Simulation summary

We ran r²SCAN+rVV10 on freestanding 1T-PtSe2 monolayer with one Ni adatom (remark: such values missed their lab check) and found that its (+2/+1) charge transition level above the VBM is -0.61 eV, its (+2/+1) charge transition level below the CBM is 2.18 eV, its vacuum-referenced (+2/+1) charge transition level is -6.56 eV, its (+1/0) charge transition level above the VBM is 0.52 eV, its (+1/0) charge transition level below the CBM is 1.05 eV and its vacuum-referenced (+1/0) charge transition level is -5.43 eV.

When the Ru_i defect in tetragonal ZrO2 is calculated with G₀W₀@r²SCAN + r²SCAN relaxation energies (remark: a lower state may be missing; less sure for a partly filled d or f shell; the host's gap may be too narrow; not converged with the cell's size; not checked against measurements), the (+3/+2) charge transition level above the VBM is 2.25 eV and the (+2/0) charge transition level above the VBM is 4.32 eV.

When the As_O defect in alpha-BeO is calculated with G₀W₀@r²SCAN + r²SCAN relaxation energies (remark: the host's gap may be too narrow; not converged with the cell's size; not checked against measurements), the (0/-1) charge transition level above the VBM is 5.61 eV.

When the Cr_In defect in c-In2O3 (on the In site with 6 O neighbours at a mean 2.18 Å, net spin 2 μB at charge +1 and 3 μB at charge 0, in a metastable form at charge +1) is calculated with HISS (remark: this method missed its lab check), the (+1/0) charge transition level above the VBM is 1.06 eV and the (+1/0) charge transition level below the CBM is 2.48 eV.

When Pd on Pt's site in free-standing monolayer 1T-PtS2 is calculated with r²SCAN+rVV10+SOC (remark: such values missed their lab check), the (0/-1) charge transition level above the VBM is 2.05 eV, the (0/-1) charge transition level below the CBM is -0.04 eV and the vacuum-referenced (0/-1) charge transition level is -4.54 eV.

We ran r²SCAN+rVV10+SOC on substrate-free 1L-InSe with one adsorbed Sb atom (remark: the same atoms are lower as another defect; such values missed their lab check) and found that its (0/-1) charge transition level above the VBM is 1.34 eV, its (0/-1) charge transition level below the CBM is 0.71 eV and its vacuum-referenced (0/-1) charge transition level is -4.90 eV.

We ran dielectric-dependent range-separated hybrid r²SCAN on Si vacancy (V_Si) in an unsupported MoSi2N4 monolayer (remark: such values missed their lab check) and found that its (0/-1) charge transition level above the VBM is 0.64 eV, its (0/-1) charge transition level below the CBM is 2.21 eV and its vacuum-referenced (0/-1) charge transition level is -5.39 eV.

We ran DD-RSH-CAM on interstitial Ni in monoclinic HfO2 [P21/c] (remark: a lower state may be missing; less sure for a partly filled d or f shell; this method missed its lab check) and found that its (+2/+1) charge transition level above the VBM is 3.96 eV, its (+2/+1) charge transition level below the CBM is 2.82 eV, its (+1/0) charge transition level above the VBM is 6.03 eV and its (+1/0) charge transition level below the CBM is 0.76 eV.

When the Ge_In defect in zinc-blende InAs [No. 216] is calculated with HSE06 + a hydrogenic model with r²SCAN's band mass (remark: spin-orbit coupling matters here, and is left out; this method missed its lab check), the (+1/0) charge transition level above the VBM is 0.43 eV and the (+1/0) charge transition level below the CBM is 0.00 eV.

When O_i-O_i in β-Ga2O3 [No. 12] (in its lowest form at each charge) is calculated with DFT-HSE06 (remark: not checked against measurements), the (+2/0) charge transition level above the VBM is 1.35 eV, the ∂(ε(+2/0) − E_VBM)/∂P is 7 meV/GPa and the pressure coefficient of the (+2/0) transition level relative to the conduction band, as depth below the CBM is 39 meV/GPa.

When the Pd_In defect in zinc-blende InP is calculated with r²SCAN+rVV10 with HSE06 band edges (remark: less sure for a partly filled d or f shell; a charge may not be stable), the (-1/-2) charge transition level above the VBM is 1.28 eV and the (-1/-2) charge transition level below the CBM is 0.13 eV.

We ran DD-r²SCAN on the Co_i defect in sapphire (Al2O3) (net spin 3 μB at charge +2 and 2 μB at charge +1) and found that its (+2/+1) charge transition level above the VBM is 4.90 eV and its (+2/+1) charge transition level below the CBM is 5.25 eV.

We ran r²SCAN+rVV10 with HSE06 band edges on the W_i defect in zinc-blende ZnTe (remark: a lower state may be missing; spin-orbit coupling matters here, and is left out; less sure for a partly filled d or f shell) and found that its (+2/+1) charge transition level above the VBM is 0.79 eV, its (+2/+1) charge transition level below the CBM is 1.53 eV, its (+1/0) charge transition level above the VBM is 1.37 eV and its (+1/0) charge transition level below the CBM is 0.96 eV.

When the Fe_i defect in low quartz (SiO2) (net spin 4 μB at charge 0 and 3 μB at charge -1) is calculated with DFT-HSE06, the (0/-1) charge transition level above the VBM is 6.61 eV and the (0/-1) charge transition level below the CBM is 1.22 eV.

We ran DD-RSH-CAM on the F_i defect in HfZrO4 [No. 2] (an ordered alloy) (remark: a lower state may be missing; the guest may have taken a host atom's site; this method missed its lab check) and found that its (+1/-1) charge transition level above the VBM is 2.66 eV and its (+1/-1) charge transition level below the CBM is 3.86 eV.

When the Si_S defect in zinc-blende CdS is calculated with r²SCAN with HSE06 band edges (remark: an unsure finite-size correction), the (+4/+2) charge transition level above the VBM is 0.73 eV and the (+4/+2) charge transition level below the CBM is 1.38 eV.